First-principles data

| compound | symmetry | system | theory | energy of substitution [eV] |
|---|---|---|---|---|
| BaRhIrSn$_2$ | I-4m2, tetragonal | Cs replacing Ba, sublattice concentration 1/5 | PBEsol | 2.02 |